Simulation summary

crystal, symmetry, system, method, optical constant n of the film at a wavelength of 365 nm, extinction coefficient k of the film at 365 nm
HfCoAs, F-43m, "gap: G0W0, wavelength: 365, period: 100, width: 30, height: 150", "r²SCAN with the gap of G₀W₀@r²SCAN, with independent particles", 4.33, 2.22
HfTiO2, Imm2, "gap: own, wavelength: 365, period: 100, width: 30, height: 150", "r²SCAN+U, with independent particles", 2.44, 2.50
Ca5YPbCBiO, Pmmm, "gap: HSE06, wavelength: 365, period: 100, width: 30, height: 150", "r²SCAN, with independent particles", 2.79, 1.96
LaAl4Sb5, P3m1, "gap: HSE06, wavelength: 365, period: 100, width: 30, height: 150", "r²SCAN, with independent particles", 4.17, 1.79
TaRuSb, F-43m, "gap: G0W0, wavelength: 365, period: 100, width: 30, height: 150", "r²SCAN with the gap of G₀W₀@r²SCAN, with independent particles", 3.50, 2.88
CaCu2O4, I41/a, "gap: own, wavelength: 365, period: 100, width: 30, height: 150", "r²SCAN, with independent particles", 1.85, 2.21
ordered GeSb0.5As1.5, Pbam, "gap: G0W0, wavelength: 365, period: 100, width: 30, height: 150", "r²SCAN+rVV10 with the gap of G₀W₀@r²SCAN, with independent particles", 4.11, 2.48
Ca3Mg2Al4Si4P2, C2/m, "gap: HSE06, wavelength: 365, period: 100, width: 27, height: 150", "r²SCAN with the gap of HSE06, with independent particles", 4.01, 2.48
RhVO4, P21, "gap: HSE06, wavelength: 365, period: 100, width: 30, height: 150", "r²SCAN with the gap of HSE06, with independent particles", 2.83, 1.79
2H-MoS2, P63/mmc, "gap: own, wavelength: 365, period: 100, width: 30, height: 150", "r²SCAN+rVV10, with independent particles", 2.96, 2.16
Rh3Ir5Sb8Se6S2, R3, "gap: G0W0, wavelength: 365, period: 100, width: 30, height: 150", "r²SCAN with the gap of G₀W₀@r²SCAN, with independent particles", 3.90, 2.48
IrSiSe, P21/c, "gap: G0W0, wavelength: 365, period: 100, width: 30, height: 150", "r²SCAN+rVV10 with the gap of G₀W₀@r²SCAN, with independent particles", 4.24, 1.41
WAlB MAB phase, -, "gap: HSE06, wavelength: 365, period: 100, width: 30, height: 150", "PBEsol, with independent particles", 4.05, 2.65
wurtzite GaSb, P63mc, "gap: G0W0, wavelength: 365, period: 100, width: 30, height: 150", "r²SCAN with the gap of G₀W₀@r²SCAN, with independent particles", 4.55, 2.83
BaCaSi, P4/nmm, "gap: HSE06, wavelength: 365, period: 100, width: 30, height: 150", "r²SCAN with the gap of HSE06, with independent particles", 2.55, 2.53
ordered LiMg0.5Cd0.5Bi, P-4m2, "gap: own, wavelength: 365, period: 100, width: 30, height: 150", "r²SCAN+rVV10, with independent particles", 4.07, 2.57
HfTaGe2As2, P4mm, "gap: HSE06, wavelength: 365, period: 100, width: 30, height: 150", "PBEsol, with independent particles", 3.74, 3.06
RuWO4, P21212, "gap: G0W0, wavelength: 365, period: 100, width: 30, height: 150", "r²SCAN+U with the gap of G₀W₀@r²SCAN, with independent particles", 2.77, 1.83
AgRh2Ir3Sb4Te8, P-3, "gap: HSE06, wavelength: 365, period: 100, width: 30, height: 150", "r²SCAN+rVV10, with independent particles", 3.50, 2.79
La6Al16Sn16Sb21, P-3m1, "gap: HSE06, wavelength: 365, period: 100, width: 30, height: 150", "r²SCAN, with independent particles", 3.90, 2.35